## Cu4 In2 Mg1 Ti1 (P4/mmm), vanadium-for-Ti substitution, sublattice concentration 1/4
HSE06 results
electronic DOS in a window of about ±0.4 eV centered on the Fermi energy: 0.272 states/eV per atom

## Cu3 O4 Sr1 (Pm-3n), Ga-for-Cu substitution, sublattice concentration 1/12
r²SCAN results
electronic DOS in a window of about ±0.4 eV centered on the Fermi energy: 0.379 states/eV per atom

## Ag1 Bi1 Sr1(11-20) slab (R-3m), slab thickness = 5.0 Å
GGA-PBEsol results
electron work function: 3.38 eV

## Cu1 Pt2, thin (0001)-oriented layer, ~13 Å thick, outermost Pt replaced by Ni
HSE06 results
electron work function: 5.04 eV

## Mo1 Nb5 Ti2 (I4/mmm), Ta-for-Nb substitution (8-fold site), 4% Ta doping
r²SCAN results
cell length a: 4.604 angstrom
length of lattice vector c: 13.17 angstrom
mean distance between the dopant and its 8 nearest neighbours: 2.805 angstrom
volume change per atom: 0.084 %

## CdO (I4/mcm), (110) surface, 10.8 Å film
LDA results
remark: doubtful
electron work function: 5.09 eV

## Au1 La2 Rh2 (Cmmm)
r2SCAN+D3(BJ) results
electronic DOS in a window of about ±0.4 eV centered on the Fermi energy: 0.602 states/eV per atom

## Cu4 Sc1 Zr3(1 1 0) slab (P4/mmm), slab thickness = 4.5 Å
GGA-PBEsol results
computed E_gap: 0.00 eV

## aluminium arsenide, Fe-for-Al substitution, sublattice concentration 1/27
mTASK results
net magnetic moment of the simulation cell (spin only): 5 μ_B
max. atomic spin moment m_s: 3.909 μ_B

## MgSnC2O6 (R-3), Ga substituting for C, 1 in 14
r²SCAN results
net magnetic moment of the simulation cell (spin only): 1 μ_B
max. atomic spin moment m_s: 0.057 μ_B

## ZrGe3S2Se6 (P1)
PET-MAD-S 1.6 (machine-learned potential) results
remark: doubtful: it includes the strain energy of another functional's geometry
heat of formation: -0.48 eV per atom

## MgCoAs (Pnma), (110) surface, 5.0 Å film
r2SCAN+rVV10 results
remark: doubtful: it includes the strain energy of another functional's geometry
γ_surf: 1.35 J/m2